At the rVV10 level, Hf2ZrS4Se2 (P3m1) shows a calculated direct gap E_g,dir of 1.224 eV. According to r2SCAN, WRu3Al2 (P4/mmm) (-1% biaxial strain in the (100) plane) has a minimum optical phonon frequency ω_min at the Γ point (imaginary modes negative) of 110.2 cm^-1. At the PET-MAD-S 1.6 (machine-learned potential) level, SrGeTe₂ (R-3m) shows a Voigt–Reuss–Hill shear modulus of 26.03 GPa, a Hill-averaged Young's modulus of 64.86 GPa, a stiffness matrix element C11 of 72.23 GPa, a stiffness matrix element C12 of 19.67 GPa, a stiffness matrix element C13 of 32.00 GPa and a stiffness matrix element C33 of 72.66 GPa. At the GW (G0W0 from r2SCAN) level, chalcopyrite ZnSiAs₂ (at 3 GPa) shows a calculated band gap E_g of 1.6 eV. Experiment gives ZnSiAs2 (chalcopyrite, I-42d) at ambient pressure a band gap of 1.7 eV (300 K, direct). According to r2SCAN, the Nb-Mo compound Nb₅Mo (Cmmm) has a minimum optical phonon frequency ω_min at the Γ point (imaginary modes negative) of 122.8 cm^-1. At the HISS level, CdGa2O4 (Imma) shows a mean atomic volume of 11 Å^3/atom. According to r2SCAN+rVV10, gallium tin selenide (GaSnSe₃) (P-31m) (biaxial ε_∥ = +1.5%, (0001) plane) has an E_strained − E_unstrained of 4.743 meV/atom and a ⟨σ_∥⟩ (tension positive) of 1.947 GPa. According to PBEsol, the Mg-Rh-Ag compound Mg₃RhAg₂ (P4/mmm) (remark: without LO-TO splitting) has a highest optical phonon frequency at Γ of 310 cm^-1. According to rSCAN, the Ca-Zn-Ag compound CaZnAg₄ (F-43m) has a N(E) within ~0.2 eV of E_F of 0.476 states/eV per atom. At the PET-OMAD-S (machine-learned potential) level, vacancy-ordered double perovskite Cs2SnCl6 (Fm-3m) shows an E_form of -1.6 eV per atom. According to LDA, La₂Se₂S (R-3m) has a mean atomic volume of 30 Å^3/atom. At the r2SCAN level, ilmenite SnCdO₃ (+1.5% strain along [11-20], no Poisson relaxation) shows an average nearest-neighbor distance of 2.096 angstrom, a smallest first-neighbour distance of tin of 2.058 angstrom and a largest Sn–ligand distance in the first coordination shell of 2.126 angstrom.